First-principles data

## GaMnNbC (space group P$\bar{3}$m1, No. 164)
r2SCAN results
volume: 13.0 Å³/atom

## RhVNb$_2$ (space group P4$_2$/mmc, No. 131)
r2SCAN results
net magnetic moment: 0.00 μB/atom

## FeRh$_2$Sb (space group I4/mmm, No. 139)
r2SCAN results
wavelength (dip in reflectance): 740 nm
reflectance (dip in reflectance): 48 %

## Ni$_2$Y (space group P6/mmm, No. 191)
r2SCAN results
mean interband ε2 from 800 to 2500 nm: 31

## GaCuRh$_2$ (space group P4/mmm, No. 123)
r2SCAN results
unscreened plasma energy of free electrons: 4.88 eV
least unscreened plasma energy over polarisations: 4.69 eV
lowest plasmon: 16.01 eV
plasmonic quality −ε1/ε2 at 633 nm: 0.05
sunlight absorbed by an opaque piece: 39 %
daylight through a 10 nm film: 23 %

## CuNiHf$_4$ (space group P4/mmm, No. 123)
r2SCAN results
calculated band gap: 0.00 eV

## C$_7$H$_7$IO$_2$ (space group P2$_1$, No. 4)
r2SCAN+rVV10 results
hole mass (along b): 2.0 m_e
hole mass (at 6° from the normal to the bc plane): 4.5 m_e
hole mass (at 6° from c): 16 m_e

## C15 Al$_2$Yb
r2SCAN results
mean Bader basin volume (Yb): 17.3 Å³
mean Bader basin volume (Al): 21.3 Å³

## Ra2SrTi3O9 (space group Cmm2)
r2SCAN results
formation energy: -3.33 eV/atom

## Sn$_3$MgSc$_2$ (space group C2/c, No. 15)
r2SCAN results
calculated band gap with spin-orbit coupling: 0.00 eV

## PtSc$_3$O (space group Cmcm, No. 63)
r2SCAN results
nearest neighbours (Sc–O): 2.26 Å
nearest neighbours (Sc–Pt): 2.72 Å

## Fe$_3$CdCs$_2$F$_{12}$ (space group C2/m, No. 12)
r2SCAN+U shifted to the HSE06 gap results
calculated onset above band gap: 0.00 eV
onset of direct absorption at 10 per μm: 5.75 eV
direct absorption at 589 nm: 0.00 per μm
efficiency of an ideal solar cell 0.5 μm thick by direct absorption: 5.3 %

## Na$_2$RbSbBr$_6$ (space group R3, No. 146)
r2SCAN shifted to the HSE06 gap+SOC results
refractive index at 589 nm (across c): 2.05
refractive index at 589 nm (along c): 2.04

## soddyite (U$_2$SiO$_8$·2H$_2$O)
r2SCAN results
nearest neighbours (H–O): 0.97 Å
nearest neighbours (Si–O): 1.63 Å
nearest neighbours (U–O): 1.79 Å

## Ti$_2$Pu$_2$O$_5$Se$_2$ (space group I4/mmm, No. 139)
r2SCAN results
sizes of spin moments (with spin-orbit coupling, Pu): 4.18 μB
sizes of spin moments (with spin-orbit coupling, Ti): 0.15 μB
net spin moment (with spin-orbit coupling): 9.75 μB per formula unit

## Bi$_3$Mg$_6$Sb (space group Cmc2$_1$, No. 36)
r2SCAN+rVV10 results
field gradient Vzz (Sb): -7.54 ×10²¹ V/m²
field gradient's asymmetry (Sb): 0.24
quadrupole coupling size (Sb): 99.0 MHz
highest NQR line (Sb): 29.4 MHz